First-principles data

One impact of a neutral 5 eV Cl atom on initially bare Si(100), with buckled dimers (p(2×2)), after adding 13.5 F per nm² (incident along the normal, aimed at a point 0.1 Å from the highest Si atom, on a line that passes 1.30 Å from F 0.8 Å above the top and 1.50 Å from F 0.6 Å above the top, slab at 0 K, at the moment of the greatest force on the projectile) was studied in r2SCAN (remark: not checked against measurements; one trajectory, not a mean), where its P.E. w.r.t. the resting slab and a non-interacting projectile equals 1.49 eV.